compound; symmetry; case; method; remark; result
La3Co2Si2N3(1 0 0); I4/mmm, tetragonal; film 3.8 angstroms in thickness; PBEsol; -; work function φ 2.56 eV
palladium silver antimonide (Pd2AgSb); -; (110) slab, about 9 Å thick, orientation given in the ordered crystal's axes, with lithium in place of the outermost silver; r2SCAN; doubtful; density of states within about 0.2 eV of the Fermi energy 0.375 states/eV per atom
Na3Li3ZnNi2O6; P31m; -; PBEsol; -; atomic volume 10.6 A^3/atom
magnesium cadmium mercury telluride (MgCdHg3Te5); Imm2, orthorhombic; (0 1 0)-oriented surface, film 4.6 angstroms in thickness; AM05; doubtful: it includes the strain energy of another functional's geometry; surface energy γ 0.21 J/m2
Ti-Ta-V compound TiTa3V8; P3m1, trigonal; neutral Ta monovacancy (v_Ta) (next to 4 Ta and 12 V), cell size N_atoms = 36; r2SCAN; -; density of states within about 0.4 eV of the Fermi energy 1.197 states/eV per atom
tantalum vanadium carbide (Ta7VC8); P-1, triclinic; Si incorporated on the C sublattice (Si_C) (site 4 of 4), on 1 of 16 sublattice sites; PET-MAD-S 1.6 (machine-learned potential); -; substitutional energy 2.56 eV
Ca5InSi2; Fmmm; neutral Ca vacancy (14-fold site), 32-atom cell; r2SCAN; -; "mean outward relaxation of the nearest neighbours around the defect -0.059 Å; maximum host-atom displacement 0.231 Å"
full-Heusler MnCo2Al; -; Ir incorporated on the Co sublattice (Ir_Co), on 1 of 16 sublattice sites; HSE06; doubtful: it includes the strain energy of another functional's geometry; substitutional energy -2.14 eV
Y-Co-Zn compound Y4Co3Zn; Pmm2, orthorhombic; neutral Zn antisite on the Co site (Zn_Co) (site 2 of 3), 32 atoms per supercell, pure elements as reference; MACE-MPA-0 (machine-learned potential); doubtful: it relaxed to a cell whose proportions differ from the given one's by over 8%; E_f -0.35 eV
tantalum silicide (Ta2Si); Pnma, orthorhombic; Ti incorporated on the Ta sublattice (Ti_Ta) (10-fold site), on 1 of 16 sublattice sites; BLYP; -; density of states within about 0.4 eV of the Fermi energy 0.356 states/eV per atom
Sr4Ca3Au2; C2/m; -; PBEsol; -; "density of states within about 0.2 eV of the Fermi energy 0.957 states/eV per atom; Hill-averaged shear modulus GH 7.78 GPa; Hill Young's modulus EH 20.82 GPa; Poisson's ratio from the Hill-averaged bulk and shear moduli 0.338; polycrystalline longitudinal sound velocity 2.744 km/s; shear sound speed (polycrystalline) 1.359 km/s"
La-Au-Zn compound La2Au3Zn6; P31m, trigonal; neutral Au antisite on the Zn site (Au_Zn) (8-fold site), cell size N_atoms = 33; r2SCAN+D4; -; density of states within about 0.4 eV of the Fermi energy 0.532 states/eV per atom